DFT results

Within HISS, a neutral Au-on-Ca antisite in CaAu2GaGe (P4/nmm) (30-atom cell) is found to have a DOS within ~0.4 eV of E_F of 0.337 states/eV per atom.
η2-CuAl was studied in OFR2, where its DOS within ~0.4 eV of E_F equals 0.213 states/eV per atom.
Within r2SCAN+SOC, monoclinic Hg2ZnAu2Y2 (No. 8) is found to have a DOS within ~0.4 eV of E_F of 0.489 states/eV per atom.
Within vdW-DF3-opt2, tetragonal Ga5Ni (No. 140) (remark: doubtful) is found to have a DOS within ~0.4 eV of E_F of 0.266 states/eV per atom.
Within GGA-PBEsol, platinum on the aluminum site (Pt_Al) (site 2 of 2) in rhombohedral Zr2Al4C5 (No. 166) (6.25% Pt doping) is found to have a DOS within ~0.4 eV of E_F of 0.199 states/eV per atom.
tetragonal Cr5CuSe8 (No. 119) was studied in HSE, where its DOS within ~0.4 eV of E_F equals 0.157 states/eV per atom, its spin polarisation near the Fermi level equals 80.18 % and its maximum local spin moment equals 3.451 μB.
Within r²SCAN, a neutral vacant vanadium site (Va_V) (13-fold site) in trigonal V6Ge2P (No. 157) (27-atom simulation cell) is found to have a DOS within ~0.4 eV of E_F of 0.846 states/eV per atom.
Within GAM, Y substituting for La (site 2 of 2) in La3Co2Ni4 (C2/m) (1 in 9) is found to have a DOS within ~0.4 eV of E_F of 0.979 states/eV per atom.